Simulation summary

* Mg3NpZr2N6 (C2/m): DFT-r2SCAN distance to the next valence band of its spin 0.08 eV
* HfFeIr4Zn2 (P4/mmm): DFT-r2SCAN mean interband ε2 from 800 to 2500 nm 22
* ScMoMn (Imma): DFT-r2SCAN resistivity times mean free path along worst axis 30.2 ×10⁻¹⁶ Ω m²
* double perovskite La2CuIrO6 (P-1): DFT-r2SCAN elastic constant (C11) 214 GPa, elastic constant (C12) 124 GPa, elastic constant (C13) 133 GPa, elastic constant (C22) 150 GPa, elastic constant (C23) 149 GPa, elastic constant (C33) 238 GPa